Relaxed structures from a DFT study of an O vacancy near the interface of Si2N2O on Si(001)

They can include metastable forms and reference structures, such as a clean host or a free molecule. Learned potentials proposed many of the starting structures, and made any amorphous part.

A periodic cell (H16N100O49Si322), relaxed in HSE06:
487
Lattice="11.5491 11.5491 0 -11.5491 11.5491 0 -0.0578 0.2343 28.0609" pbc="T T T"
O -4.181 7.474 0.073
O 7.308 7.506 0.083
N -0.222 0.233 0.168
N -0.22 11.772 0.161
N -8.044 14.869 0.371
N 3.507 14.876 0.372
Si -2.044 3.919 0.715
Si -4.998 11.492 0.672
Si 6.544 11.505 0.679
Si -2.042 15.454 0.729
Si -5.641 7.625 0.842
Si 5.843 7.646 0.839
Si 1.333 7.761 0.871
Si -10.169 11.877 0.895
Si 1.382 11.879 0.891
Si -6.448 15.237 0.939
Si 5.103 15.244 0.939
Si 1.362 19.313 0.912
Si -1.094 7.807 1.012
Si -1.841 11.65 0.976
Si 9.703 11.654 0.981
Si -1.075 19.355 1.011
Si 2.078 4.019 1.132
Si 2.082 15.567 1.146
Si -9.658 9.804 2.046
Si 1.889 9.797 2.025
Si -1.93 5.865 2.096
Si -5.581 9.641 2.086
Si 5.95 9.652 2.09
Si -5.731 13.353 2.123
Si 5.819 13.362 2.126
Si -1.927 17.415 2.092
Si -2.016 2.068 2.248
Si 5.576 5.72 2.177
Si 5.592 17.265 2.187
Si 1.917 5.986 2.343
Si -1.794 9.684 2.26
Si -2.017 13.607 2.256
Si -1.794 21.231 2.257
Si 1.673 2.085 2.409
Si 1.675 13.63 2.414
Si 1.92 17.528 2.369
Si -7.647 9.756 3.373
Si 3.889 9.759 3.372
Si -3.914 17.367 3.443
Si -3.908 5.813 3.457
Si -7.744 13.463 3.487
Si 3.807 13.465 3.49
Si -0.07 5.777 3.596
Si -3.767 9.621 3.571
Si 7.777 9.617 3.563
Si 0.095 9.745 3.614
Si -3.918 13.54 3.598
Si 7.635 13.544 3.596
Si -0.075 17.324 3.605
Si 0.089 21.297 3.623
Si -0.186 2.044 3.743
Si 3.817 5.933 3.68
Si -0.185 13.59 3.747
Si 3.828 17.483 3.689
Si -3.876 3.939 4.906
Si 3.83 3.884 4.862
Si -3.867 7.707 4.916
Si -0.016 7.764 4.917
Si -7.684 7.9 4.916
Si 3.861 7.898 4.91
Si -7.721 11.591 4.885
Si -3.852 11.582 4.915
Si 3.823 11.592 4.886
Si 7.697 11.581 4.908
Si 3.834 15.433 4.867
Si -3.881 15.491 4.897
Si -3.87 19.255 4.912
Si -0.018 19.314 4.921
Si -0.037 0.077 5.016
Si -0.069 3.949 5.049
Si -0.035 11.622 5.014
Si -0.072 15.495 5.054
Si -5.81 15.489 6.247
Si -2.003 3.938 6.34
Si 1.931 3.894 6.272
Si -5.782 7.804 6.301
Si -1.945 7.75 6.298
Si 1.923 7.786 6.272
Si 5.764 7.803 6.297
Si -9.623 11.62 6.297
Si -5.794 11.612 6.257
Si -1.97 11.595 6.335
Si 1.924 11.62 6.299
Si 5.755 11.61 6.253
Si 9.576 11.595 6.335
Si 1.931 15.445 6.272
Si -2.009 15.488 6.338
Si 5.742 15.486 6.252
Si -1.95 19.3 6.298
Si 1.923 19.335 6.274
Si 1.938 5.827 7.613
Si 5.732 5.843 7.637
Si -5.791 13.561 7.61
Si 5.758 13.557 7.611
Si 1.939 17.376 7.615
Si 5.734 17.391 7.64
Si -1.963 5.842 7.693
Si -9.652 9.699 7.658
Si -5.789 9.725 7.666
Si -1.973 9.676 7.687
Si 1.897 9.698 7.658
Si 5.759 9.724 7.663
Si 9.574 9.677 7.686
Si -9.625 13.545 7.654
Si -1.97 13.546 7.667
Si 1.923 13.547 7.654
Si 9.581 13.545 7.668
Si -1.966 17.391 7.692
Si -0.019 2.001 8.998
Si -3.901 5.833 9.031
Si 0.01 5.8 8.984
Si 3.821 5.819 9.016
Si -7.721 9.716 9.022
Si -0.021 9.691 9.022
Si 3.827 9.717 9.021
Si -7.701 13.572 8.998
Si -3.895 13.557 9.016
Si -0.02 13.55 8.997
Si 3.846 13.573 8.998
Si 7.655 13.554 9.015
Si 0.008 17.349 8.983
Si -3.904 17.384 9.029
Si 3.823 17.368 9.017
Si -0.022 21.24 9.021
Si -3.892 9.721 9.055
Si 7.654 9.721 9.055
Si 0.004 7.722 10.323
Si 3.823 7.756 10.333
Si 0.004 19.271 10.321
Si 3.827 19.305 10.335
Si -0.018 0.094 10.365
Si -0.007 3.899 10.401
Si -3.905 7.765 10.361
Si 7.641 7.766 10.361
Si -0.019 11.643 10.365
Si -7.71 11.674 10.372
Si -3.891 11.668 10.41
Si 3.835 11.675 10.37
Si 7.656 11.667 10.411
Si -0.007 15.448 10.4
Si 7.657 15.449 10.417
Si -7.734 15.455 10.42
Si -3.893 15.454 10.417
Si 3.817 15.455 10.422
Si -1.935 7.727 11.637
Si -1.937 19.277 11.634
Si -5.827 7.726 11.712
Si 5.716 7.729 11.71
Si 1.915 7.759 11.696
Si -9.637 11.713 11.725
Si -1.936 11.654 11.728
Si 1.91 11.712 11.726
Si 9.612 11.655 11.728
Si 1.917 19.308 11.693
Si -1.94 3.892 11.765
Si 1.893 3.9 11.818
Si -5.819 11.674 11.781
Si 5.724 11.677 11.78
Si -5.82 15.434 11.799
Si -1.94 15.442 11.764
Si 1.893 15.447 11.818
Si 5.731 15.43 11.801
Si -1.923 9.654 12.949
Si -1.924 21.203 12.946
Si -9.641 9.741 12.953
Si -5.844 9.672 12.999
Si 1.904 9.74 12.958
Si 5.689 9.676 12.995
Si -1.977 5.86 13.061
Si 1.919 5.873 13.119
Si -5.813 17.373 13.122
Si -1.976 17.41 13.057
Si 1.921 17.422 13.115
Si 5.749 17.368 13.121
Si -1.897 1.981 13.18
Si -1.896 13.53 13.179
Si -9.663 13.546 13.265
Si 1.887 13.543 13.266
Si -5.83 13.559 13.259
Si 5.714 13.557 13.266
Si -3.869 9.534 14.22
Si 7.667 9.543 14.203
Si -7.774 9.693 14.339
Si 3.765 9.693 14.35
Si -0.002 9.825 14.284
Si 0 21.375 14.276
Si -0.06 5.991 14.391
Si -0.057 17.543 14.387
Si -3.871 5.783 14.478
Si 3.841 5.814 14.523
Si -3.817 13.486 14.53
Si 7.73 13.493 14.532
Si -3.877 17.331 14.463
Si 3.85 17.351 14.509
Si -0.037 2.041 14.693
Si -7.763 13.535 14.711
Si 3.78 13.523 14.722
Si -0.037 13.59 14.692
Si -3.885 11.362 15.601
Si 7.655 11.366 15.59
Si -0.028 7.996 15.669
Si -3.95 19.302 15.73
Si 3.782 19.352 15.725
Si -0.021 19.549 15.665
Si -3.924 7.748 15.761
Si 3.754 7.814 15.752
Si -0.001 15.742 15.848
Si -3.73 3.896 15.91
Si -0.009 4.194 15.854
Si -7.752 11.436 15.906
Si 3.777 11.422 15.932
Si -0.117 11.494 15.944
Si -3.738 15.444 15.894
Si -0.11 23.04 15.94
Si 3.801 4.008 16.088
Si 3.805 15.551 16.084
Si -5.703 10.686 16.895
Si 5.843 10.687 16.897
Si -1.995 19.777 16.908
Si -1.968 8.216 16.959
Si 1.815 7.868 17.115
Si -5.887 8.175 17.064
Si 5.652 8.174 17.062
Si 1.853 19.413 17.082
Si -2.179 11.116 17.178
Si 9.364 11.119 17.16
Si -5.655 15.218 17.225
Si 5.895 15.219 17.23
Si -1.816 4.437 17.336
Si 1.786 4.641 17.331
Si -9.718 11.096 17.255
Si 1.795 11.091 17.292
Si -1.823 15.982 17.307
Si 1.799 16.192 17.326
N 1.648 6.3 18.047
N 1.8 9.437 18.043
N 9.099 9.594 18.045
O -2.251 12.553 18.009
O 9.284 12.55 18
N 1.685 17.852 18.026
N 1.905 20.991 17.979
N -2.414 9.596 18.082
H -1.485 3.344 18.273
N -5.456 13.742 18.253
N 6.085 13.743 18.262
H -1.498 14.91 18.269
O -6.214 7.263 18.43
O 5.327 7.255 18.425
O 1.493 3.487 18.48
Si -1.75 6.589 18.536
O 1.496 15.052 18.486
Si -1.78 18.14 18.461
N -9.601 12.197 18.6
N 1.927 12.215 18.614
N -5.236 16.236 18.621
N 6.308 16.238 18.628
Si -5.387 12.046 18.722
Si 6.158 12.046 18.725
N -3.272 7.162 19.118
N -3.286 18.714 19.09
Si 1.74 2.193 19.411
Si 5.509 5.97 19.421
Si 1.73 13.762 19.427
Si 5.507 17.526 19.427
Si -3.202 8.851 19.517
Si 8.304 8.858 19.475
Si -2.693 13.012 19.487
Si 8.85 13.004 19.482
Si -4.896 14.805 19.498
Si 6.643 14.808 19.506
N -6.679 11.205 19.599
N 4.862 11.216 19.603
N -0.528 18.594 19.641
Si 1.113 6.534 19.713
Si -8.221 11.882 19.706
Si 3.318 11.894 19.702
Si 1.116 18.105 19.68
Si 1.661 21.001 19.684
N -0.524 7.024 19.758
Si 1.621 9.434 19.76
H -3.646 6.689 19.934
O 6.82 9.393 19.935
N -4.052 12.043 19.873
N 7.497 12.029 19.874
H -3.64 18.235 19.912
N 4.119 5.122 19.997
O -4.692 9.403 19.953
N -8.165 13.592 19.952
N 3.373 13.601 19.968
N -3.294 14.571 19.96
N 8.246 14.562 19.958
N 4.112 16.684 19.995
O 0.087 21.2 20.035
O 0.11 9.588 20.332
N 2.109 19.456 20.336
N 2.105 7.878 20.373
O -1.421 12.724 20.446
O 10.125 12.713 20.437
N -9.017 10.622 20.606
N 2.539 10.629 20.602
Si -6.016 10.015 20.75
Si -7.415 14.949 20.653
Si 4.12 14.966 20.659
Si -0.699 19.947 20.72
N 1.364 5.28 20.793
O -5.284 6.478 20.838
Si 5.519 10.02 20.754
O -5.826 14.656 20.835
O 5.711 14.669 20.843
N 1.345 16.864 20.782
O -5.282 18.025 20.827
N 0.824 2.462 20.927
N 0.81 14.047 20.939
N -2.315 20.35 20.937
Si -0.677 8.294 20.988
N -2.313 8.745 21.005
Si 3.016 5.453 21.249
Si 3.002 17.027 21.238
N -6.818 8.599 21.424
N 4.736 8.597 21.45
Si -0.694 2.057 21.581
Si -4.058 11.9 21.589
Si 7.496 11.891 21.59
Si -0.701 13.623 21.591
Si -3.102 3.26 21.67
Si -3.11 14.817 21.676
O -1.491 3.485 21.766
Si 1.37 3.861 21.784
Si 3.094 8.117 21.808
O -1.501 15.049 21.784
Si 1.345 15.456 21.792
Si 3.081 19.685 21.798
N 3.086 3.857 21.88
N 3.062 15.434 21.875
N 6.028 11.144 21.992
N -5.524 11.151 21.987
H -3.837 4.436 22.113
Si 5.916 7.447 22.11
Si -5.651 7.458 22.112
H -3.852 15.99 22.116
O -0.036 19.728 22.189
Si -9.123 10.777 22.281
Si 2.417 10.784 22.272
N -2.846 10.985 22.332
N 8.709 10.981 22.341
N 3.077 6.569 22.515
Si -2.897 9.304 22.497
Si 8.688 9.298 22.479
N -3.504 13.326 22.485
N 8.047 13.321 22.481
N 3.068 18.137 22.508
N 7.177 8.47 22.744
O -7.935 11.724 22.733
N -4.418 8.504 22.765
O -10.466 11.43 22.839
O 1.087 11.461 22.825
O 3.619 11.68 22.782
N 2.518 9.244 22.941
N -8.96 9.255 22.984
N -0.792 1.418 23.203
Si -6.416 11.877 23.225
Si 5.142 11.866 23.24
N -0.794 12.977 23.21
N 0.808 4.215 23.411
Si -2.405 12.267 23.399
Si 9.144 12.27 23.403
N -6.382 13.584 23.398
N 5.165 13.578 23.39
H -5.508 14.087 23.424
H 6.038 14.084 23.384
N 0.805 15.821 23.441
N -6.173 6.399 23.472
N 5.39 6.379 23.467
Si -0.457 8.031 23.512
H 6.802 8.796 23.634
H -4.84 8.889 23.608
O -3.616 6.056 23.831
N -1.023 6.452 23.822
Si -0.456 19.625 23.751
Si 0.816 1.088 23.888
N -1.799 9.106 23.87
Si 0.818 12.655 23.885
O -3.599 17.598 23.877
N -1.813 20.687 23.913
Si 3.784 5.964 23.991
N -9.351 13.677 23.973
N 2.201 13.695 23.955
Si 3.773 17.531 23.989
N -1.023 18.054 23.966
Si -7.686 14.152 24.308
Si 3.872 14.163 24.301
N 3.489 4.314 24.448
Si -0.247 5.067 24.359
N 3.498 15.874 24.44
Si -0.233 16.655 24.434
Si -5.019 5.987 24.61
Si 2.115 9.321 24.597
Si -5.019 17.519 24.622
Si 2.191 20.904 24.64
Si 1.88 3.692 24.689
N 0.848 8.126 24.704
Si 1.893 15.245 24.675
Si -2.335 5.949 24.764
N -6.137 11.353 24.819
N 5.429 11.36 24.836
Si -2.344 17.49 24.846
N 0.875 19.765 24.847
H 1.61 10.619 24.924
H -9.779 10.692 24.938
N -2.994 11.559 24.899
N 8.532 11.588 24.906
N -1.688 4.356 24.992
N -1.671 15.907 25.035
H -6.37 10.42 25.132
H 5.2 10.426 25.149
Si -2.291 10.023 25.253
Si 9.206 10.05 25.277
O -4.997 16.031 25.259
O 6.551 16.049 25.25
N 3.198 6.787 25.391
O -10.994 12.257 25.445
O 0.583 12.288 25.449
N 3.202 18.347 25.404
O -8.101 9.302 25.739
O 3.381 9.303 25.692
N 0.703 5.468 25.794
Si 1.485 6.956 25.797
O -5.087 7.143 25.756
O 6.427 7.134 25.76
N 0.684 17.077 25.876
Si 1.511 18.536 25.875
N -7.417 13.623 25.976
N 4.126 13.633 25.969
O -3.414 9.195 26.1
O 8.081 9.2 26.099
Si -6.121 12.528 26.066
Si 5.426 12.542 26.074
N -4.67 13.499 26.134
N 6.869 13.522 26.145
O -2.604 6.698 26.182
O -1.086 10.486 26.249
N 1.64 3.215 26.349
N -1.746 13.285 26.323
N 9.796 13.307 26.331
N 1.643 14.797 26.34
O -2.655 18.236 26.256
O -1.147 22.052 26.29
Si -1.79 3.456 26.436
Si -3.278 12.519 26.362
Si 8.262 12.547 26.372
Si -0.558 12.028 26.533
Si 10.972 12.037 26.543
Si -1.779 14.978 26.457
Si -3.813 7.714 26.58
Si 3.491 7.961 26.621
Si -4.661 15.161 26.611
Si 6.88 15.187 26.607
Si -3.863 19.271 26.597
Si 3.545 19.499 26.65
Si 0.805 4.41 27.238
Si -8.601 13.967 27.156
Si 2.945 13.986 27.15
N 1.912 7.677 27.327
Si 0.804 15.968 27.262
N -3.173 3.901 27.366
N -3.168 15.42 27.379
N 1.986 19.223 27.394
O -6.089 11.671 27.46
O 5.448 11.69 27.471
O -5.75 15.749 27.606
O 5.792 15.773 27.604
N -0.762 4.017 27.678
O -6.833 8.012 27.724
O 4.645 8.039 27.72
H -1.564 8.171 27.663
N -0.752 15.529 27.705
H -1.544 19.723 27.662
O -9.135 12.549 27.802
O 2.405 12.569 27.793
N -3.399 11.837 28.001
N 8.142 11.852 28.007
